DFT results

| Formula | Space group | System | Method | Remark | Result |
|---|---|---|---|---|---|
| Al8 Cr1 (001) surface | I4/mmm, tetragonal | 3.9 Å thick layer | DFT (PBEsol) | - | vacuum work function 4.38 eV |
| P3 Te4 Y8 Zn1 | R-3m, rhombohedral | - | r²SCAN-L | - | density of states within about 0.4 eV of the Fermi energy 0.436 states/eV per atom |
| Pb1 Pd2 | Pnma, orthorhombic | - | DFT (PBEsol) | - | volume 17.5 Å³ per atom |
| La2Cu2Ga | P4/mbm | (101) surface, 5.2 Å film | DFT (r2SCAN) | - | E_surf 0.96 J m⁻² |
| ordered HfSb0.25As0.25P0.5 (11-20) surface | P-6m2, hexagonal | 9.3 Å thick layer | rev-vdW-DF2 | doubtful: it includes the strain energy of another functional's geometry | E_surf 1.89 J m⁻² |
| Ge4 Ni3 Pd3 Pt2 Si4 | I4mm, tetragonal | - | vdW-DF-C09 | doubtful: it includes the strain energy of another functional's geometry | mixing enthalpy with respect to Pmm2 PtNi3Ge2Si2 and Pmm2 PtPd3Ge2Si2 18.17 meV atom⁻¹ |
| ordered Hf0.5Zr0.5Ga3 | P4/mmm, tetragonal | Sn_Ga defect (next to 8 Ga and 4 Hf), 1 out of 24 | DFT (r2SCAN) | - | density of states within about 0.4 eV of the Fermi energy 0.412 states/eV per atom |
| ordered Mg0.4Zn0.6S0.2Se0.8 (010) surface | Cm, monoclinic | 8.1 Å thick layer | DFT (PBEsol) | - | ionization energy 6.00 eV |
| MgZn3Se2TeS | Cm | - | PBEsol+D3 | - | ΔH_f -0.67 eV per atom |
| Sc4S5Se | C2/m | - | SevenNet-0 (machine-learned potential) | - | ΔH_f -1.83 eV per atom |
| Bi3 O6 Sc1 (010) surface | P21/c, monoclinic | 6.2 Å thick layer | DFT (LDA) | doubtful: it includes the strain energy of another functional's geometry | E_surf 0.72 J m⁻² |
| Li6AsSb | P-6m2 | (11-20) surface, 9.0 Å film | DFT (PBEsol) | - | CBM depth below vacuum 3.21 eV |